## a-InGaZnO4 (low density, 4.75 g/cc), Ga atom (bonded to 4 O; 3.20 Å from the defect) at interstitial H (charge -1; as H on metal; nearest metals In at 1.9 Å, In at 2.1 Å, In at 2.8 Å, In at 2.8 Å and Zn at 2.9 Å)
LAK on r2SCAN geometries results
remark: such values missed their lab check; a learned potential made the glass; the structure isn't a minimum in HSE06; usually not the lowest form at this charge
⁷¹Ga quadrupolar coupling constant C_Q: 20.0 MHz